crystal	symmetry	case	functional	remark	result
intermetallic AuCuZn$_{2}$	Pmmn	-	r2SCAN	-	DOS within ~0.2 eV of E$_{F}$ 0.261 states/eV per atom
vanadium aluminum boride (V$_{4}$AlB$_{5}$)	Amm2	pressurized to 4.5 GPa	r2SCAN	-	maximum first-shell V–neighbour separation r$_{max}$ 2.362 Å; volume change -1.944 %
intermetallic Fe$_{7}$Al$_{2}$	P$\bar{3}$m1	pressurized to 10 GPa	PBEsol	-	volume 10.7 Å³ per atom
CaGeF$_{6}$	P$\bar{3}$1c	-	HSE06	-	calculated band-gap energy 8.83 eV
KNaBeGeCl$_{6}$	R3	-2% (0001) biaxial strain	HSE06	-	volume 29.1 Å³ per atom
Y5N3O3	Pmm2	-	PBEsol	-	volume 19.7 Å³ per atom
SnSi4O9	C2	at 4.5 GPa	PBEsol	doubtful	electron effective mass m* 1.50 m0
intermetallic BaCdIn	C2/m	-	r2SCAN	-	volume 32.5 Å³ per atom